Simulation summary

PET-MAD-S 1.6 (machine-learned potential) predicts that GaAl2As3 (gallium aluminum arsenide) (space group I-4m2, #119) has a B0 of 67 GPa.
PET-MAD-S 1.6 (machine-learned potential) predicts that intermetallic PtAgCuAl (space group Pmmm, #47) has a B0 of 144 GPa.
DFT (PBE) gives MgO (magnesium monoxide) (space group Pm-3n, #223) a B0 of 95 GPa. When MgO (periclase, Fm-3m) is measured, the bulk modulus is 160 GPa (isothermal).
optB88-vdW gives Sn4S2SeTe (space group Pm) a B0 of 24 GPa.
PET-OMat-S (machine-learned potential) predicts that intermetallic NbAl5 (space group P6_322, #182) has a B0 of 105 GPa.
MACE-MPA-0 (machine-learned potential) gives Mg3SSe2 (space group I-4m2) a B0 of 51 GPa.
SevenNet-0 (machine-learned potential) gives Ca2TiMnO6 (space group Fm-3m) (remark: not the ground state) a B0 of 148 GPa.
PET-OMat-S (machine-learned potential) gives Ni6GaSi2 (nickel gallium silicide) (space group P-62m, #189) a B0 of 187 GPa.
PET-OMat-S (machine-learned potential) gives intermetallic MoCuAl10 (space group R-3, #148) a B0 of 103 GPa.
DFT (r2SCAN) gives CsCl-type PdMg a B0 of 104 GPa.
DFT (PBEsol) gives L12 yttrium trialuminide a B0 of 82 GPa.
MACE-MPA-0 (machine-learned potential) gives Ta2RuCN2 (space group Cm, #8) a B0 of 196 GPa.